Simulation summary

ordered W0.75Mo0.25O2 (Pmm2, No. 25) by PET-OMAD-S+D3(BJ) (machine-learned potential) → V/N 11.3 Å³ per atom